{"formula": "Zn2Sc2S5", "sg": "C2/c", "xc": "r2SCAN+rVV10", "heat of formation [eV/atom]": -1.6}
{"formula": "BaHfWO6", "sg": "P212121", "xc": "r2SCAN", "heat of formation [eV/atom]": -3.1}
{"formula": "MgTe", "sg": "P4_2/mnm, No. 136", "xc": "r2SCAN+rVV10", "heat of formation [eV/atom]": -1.0, "experiment": "MgTe (wurtzite (B4), P63mc): formation enthalpy = -208 kJ/mol (298 K)"}
{"formula": "NaNi4O8", "sg": "Cmcm, No. 63", "xc": "r2SCAN", "heat of formation [eV/atom]": -1.1}
{"formula": "PtTe5TiY", "sg": "Cmc2_1, No. 36", "xc": "r2SCAN+rVV10", "heat of formation [eV/atom]": -0.8}
{"formula": "SrRhAl", "sg": "P4/nmm", "xc": "r2SCAN", "heat of formation [eV/atom]": -0.8}
{"formula": "CuPtS2", "sg": "P6_222, No. 180", "xc": "r2SCAN+rVV10", "heat of formation [eV/atom]": -0.2}
{"formula": "Sr2SnWO6", "sg": "P-1", "xc": "r2SCAN", "heat of formation [eV/atom]": -2.6}
{"formula": "BeCd2O3", "sg": "C2/c, No. 15", "xc": "r2SCAN", "heat of formation [eV/atom]": -1.7}
{"formula": "Tl2Cu2SiTe4", "sg": "Ibam", "xc": "r2SCAN+rVV10", "heat of formation [eV/atom]": -0.2}
{"formula": "Bi2GeSe5", "sg": "Pnma", "xc": "r2SCAN+rVV10", "heat of formation [eV/atom]": -0.4}
{"formula": "Ca5Sb3", "sg": "P6_3/mcm, No. 193", "xc": "r2SCAN+rVV10", "heat of formation [eV/atom]": -1.2}
{"formula": "Au2FePd", "sg": "P4/mmm, No. 123", "xc": "r2SCAN", "heat of formation [eV/atom]": 0.0}
{"formula": "GaLiN5ScZr2", "sg": "P3m1, No. 156", "xc": "r2SCAN", "heat of formation [eV/atom]": -1.5}
{"formula": "AgLaMgSe3", "sg": "Pnma, No. 62", "xc": "r2SCAN", "heat of formation [eV/atom]": -1.5}
{"formula": "Cu2NiO5W", "sg": "P-1, No. 2", "xc": "r2SCAN+U", "heat of formation [eV/atom]": -1.4}